According to PET-OMat-S (machine-learned potential), the point defect Er_Y in Y2BiO2 (I4/mmm) (on 1 of 10 sublattice sites) has a substitution energy of 0.0 eV.
According to MS0, the (101) surface of LaRhGeO (P4/nmm) (11.1 Å film) has a calculated band gap of 0.0 eV.